First-principles data

* m-zirconium dioxide, Si–Nb defect pair (SiZr–NbZr), q = +1: r2SCAN Bader charge of Zr (one atom 2.9 Å from the defect's centre) 2.68 e, Bader charge of O (one atom 3.1 Å from the defect's centre) -1.25 e, Bader charge of O (one atom 3.3 Å from the defect's centre) -1.30 e, Bader charge of O (one atom 3.6 Å from the defect's centre) -1.48 e, Bader charge of O (one atom 3.7 Å from the defect's centre) -1.27 e, Bader charge of O (one atom 3.8 Å from the defect's centre) -1.25 e